Computed values

Within DFT (r2SCAN), an O atom (bonded to 1 In, 1 Ga and 1 Zn; 2.84 Å from the defect) at an O vacancy holding two H (charge +2; as one H on metal and a hydroxyl; the missing O was bonded to 1 In, 2 Ga and 1 Zn; nearest metals Ga at 1.7 Å, Ga at 2.2 Å, In at 2.4 Å, Zn at 2.5 Å and Zn at 3.6 Å) in amorphous In-Ga-Zn-O (In:Ga:Zn = 1:2:1) (remark: not checked against measurements; a learned potential made the glass; without the cell's charged background, about 0.2 eV higher per unit of positive charge; with the core hole its sign may differ) is found to have an initial-state O 1s binding-energy shift (relative to its element's mean in the defect-free film) of -0.22 eV and an initial-state O 1s binding-energy shift (relative to the same atom without the defect) of -0.17 eV.
An O atom (bonded to 3 In and 1 Zn; 3.40 Å from the defect) at an O vacancy (charge 0; the missing O was bonded to 2 In and 1 Zn; nearest metals Zn at 1.7 Å, In at 1.7 Å, In at 2.1 Å, In at 3.2 Å and In at 3.4 Å) in amorphous In-Zn-O with In:Zn = 1:1 was studied in DFT (r2SCAN) (remark: not checked against measurements; a learned potential made the glass; with the core hole its sign may differ), where its initial-state O 1s binding-energy shift (relative to its element's mean in the defect-free film) equals -0.06 eV and its initial-state O 1s binding-energy shift (relative to the same atom without the defect) equals -0.05 eV.
An O atom (bonded to 3 In and 1 Zn; to 3 In without the defect; 3.97 Å from the defect) at interstitial H (charge +1; as a hydroxyl; nearest metals Ga at 2.4 Å, Zn at 2.4 Å, Zn at 2.5 Å, Zn at 2.8 Å and Ga at 2.9 Å) in amorphous InGaZnO4 was studied in DFT (r2SCAN) (remark: not checked against measurements; a learned potential made the glass; without the cell's charged background, about 0.2 eV higher per unit of positive charge; with the core hole its sign may differ), where its initial-state O 1s binding-energy shift (relative to its element's mean in the defect-free film) equals -0.07 eV and its initial-state O 1s binding-energy shift (relative to the same atom without the defect) equals 0.21 eV.
An O atom (bonded to 2 Ga and 1 Zn; 3.36 Å from the defect) at interstitial H (charge -1; as H on metal; nearest metals Zn at 1.6 Å, Ga at 2.6 Å, Zn at 2.6 Å, Zn at 3.0 Å and Ga at 3.1 Å) in amorphous Ga-Zn-O with Ga:Zn = 1:1 was studied in DFT (r2SCAN) (remark: not checked against measurements; a learned potential made the glass; usually not the lowest form at this charge; without the cell's charged background, about 0.2 eV higher per unit of positive charge; with the core hole its sign may differ), where its initial-state O 1s binding-energy shift (relative to its element's mean in the defect-free film) equals 0.22 eV and its initial-state O 1s binding-energy shift (relative to the same atom without the defect) equals -0.17 eV.